With RPBE ΔSCF on r²SCAN+rVV10 geometries, we obtain for a surface Co atom (bonded to 9 Co, and to N of the adsorbate; 0.2 Å above the adsorbate-free surface's top heavy atom) beside reacted N2O (split into N2 (on Co) and O (on Co)) on Co(0001) (clean surface) (surface coverage 1.19 nm⁻²) (remark: other products may be lower; about the mean of a spin-split line) a Co 2p3/2 chemical shift referenced to the substrate's own Co 2p3/2 line of -0.05 eV.